Within PBEsol, with the gap widened to HSE06's, calcite-type ScBO3 (R-3c) is found to have an ion-clamped dielectric constant (E_g increased to the HSE06 value) of 3.4 and a static dielectric constant with the band gap corrected to the HSE06 value of 14.2. Within PBEsol, with the gap widened to HSE06's, CuCdAlS3 (C222_1) (carriers: electrons) is found to have an ion-clamped dielectric constant (E_g increased to the HSE06 value) of 5.6 and a static dielectric constant with the band gap corrected to the HSE06 value of 8.3. wolframite-type MgWO4 (P2/c) (carriers: holes) was studied in PBEsol, with the gap widened to HSE06's, where its ion-clamped dielectric constant (E_g increased to the HSE06 value) equals 3.9 and its static dielectric constant with the band gap corrected to the HSE06 value equals 13.4. Within PBEsol, with the gap widened to HSE06's, BeTe (F-43m) is found to have an ion-clamped dielectric constant (E_g increased to the HSE06 value) of 6.7 and a static dielectric constant with the band gap corrected to the HSE06 value of 7.9. Within PBEsol, with the gap widened to HSE06's, MgGeP2 (I-42d) is found to have an ion-clamped dielectric constant (E_g increased to the HSE06 value) of 8.4 and a static dielectric constant with the band gap corrected to the HSE06 value of 10.8. ordered CdTe0.25Se0.75 (Pmm2) was studied in PBEsol, with the gap widened to HSE06's, where its ion-clamped dielectric constant (E_g increased to the HSE06 value) equals 6.7 and its static dielectric constant with the band gap corrected to the HSE06 value equals 10.1. Within PBEsol, with the gap widened to HSE06's, InGeSe3 (P-31m) is found to have an ion-clamped dielectric constant (E_g increased to the HSE06 value) of 7.9 and a static dielectric constant with the band gap corrected to the HSE06 value of 13.9. Within PBEsol, with the gap widened to HSE06's, CuMg2AlSe4 (I-4) (carriers: electrons) is found to have an ion-clamped dielectric constant (E_g increased to the HSE06 value) of 5.1 and a static dielectric constant with the band gap corrected to the HSE06 value of 7.3. Within PBEsol, with the gap widened to HSE06's, ordered Sr0.75Ca0.25S (Cmmm) is found to have an ion-clamped dielectric constant (E_g increased to the HSE06 value) of 4.3 and a static dielectric constant with the band gap corrected to the HSE06 value of 12.2. InGaAl2O6 (C2/c) was studied in PBEsol, with the gap widened to HSE06's, where its ion-clamped dielectric constant (E_g increased to the HSE06 value) equals 3.3 and its static dielectric constant with the band gap corrected to the HSE06 value equals 10.2. Within PBEsol, with the gap widened to HSE06's, BaCdO2 (Pnma) is found to have an ion-clamped dielectric constant (E_g increased to the HSE06 value) of 4.5 and a static dielectric constant with the band gap corrected to the HSE06 value of 18.8. Within PBEsol, with the gap widened to HSE06's, TlSbO3 (R-3) is found to have an ion-clamped dielectric constant (E_g increased to the HSE06 value) of 4.1 and a static dielectric constant with the band gap corrected to the HSE06 value of 10.8.